[r²SCAN+rVV10] Ga₂SiTe in I4̄2d, (110) surface plane: ionization energy = 4.97 eV
[r²SCAN] chalcopyrite CuBSe₂, (110) surface plane: ionization energy = 5.28 eV
[r²SCAN] scheelite-type WCaO₄, (001) surface plane: ionization energy = 7.87 eV
[r²SCAN] AlGa₂TlAs₄ in I4̄, (100) surface plane: ionization energy = 5.35 eV
[r²SCAN+rVV10] Mg₃BSb₃ in P6₃/m, (101̄0) surface plane: ionization energy = 4.78 eV
[r²SCAN] alpha-Al₂O₃ in R3̄c, (0001) surface plane: ionization energy = 6.63 eV
[r²SCAN+rVV10] In₃Sc₅Mg₄S₁₆ in R3̄m, (101̄4) surface plane: ionization energy = 6.08 eV
[r²SCAN+U+rVV10] CuN₂O₆ in Pmc2₁, (010) surface plane: ionization energy = 7.80 eV
[r²SCAN] CdMg₂Te₃ in Cc, (010) surface plane: ionization energy = 5.99 eV
[r²SCAN] ZnIr2S4 in C2/m, (001) surface: ionization energy = 4.54 eV
[r²SCAN] PdMg₂Te₂ in I4̄2d, (100) surface plane: ionization energy = 4.63 eV
[r²SCAN] Zn2PtO4 in P2/c, (10-1) surface: ionization energy = 4.63 eV
[r²SCAN] Tl₂Te in P6₃/mmc, (0001) surface plane: ionization energy = 3.60 eV
[r²SCAN] KNaTa2O6 in Fm-3m, (211) surface: ionization energy = 6.72 eV
[r²SCAN] KCuTiSe2S in Cmcm, (132) surface: ionization energy = 4.86 eV
[r²SCAN] ZnPbO₂ in Pnnm, (100) surface plane: ionization energy = 4.99 eV
[r²SCAN] CuTbTeS in P2₁/c, (110) surface plane (remark: 4f levels left out): ionization energy = 4.72 eV
[r²SCAN+rVV10] Sr₃Bi₃Ge₃O₂H₂Se₉F in C2/m, (001) surface plane: ionization energy = 1.92 eV
[r²SCAN] Ti₃Al₃La₅O₁₈ in P1̄, (011) surface plane: ionization energy = 6.31 eV
[r²SCAN] WLaN₃ in Pca2₁, (010) surface plane: ionization energy = 5.25 eV
[r²SCAN] Be₂SiO₄ in I4̄2d, (110) surface plane: ionization energy = 8.90 eV
[r²SCAN] Zr₂YO₅Cl in P2₁/c, (100) surface plane: ionization energy = 6.82 eV
[r²SCAN+rVV10] ZnGa2S4 in Pnma, (001) surface: ionization energy = 6.43 eV
[r²SCAN] Al3RuO6 in C2, (10-1) surface: ionization energy = 4.88 eV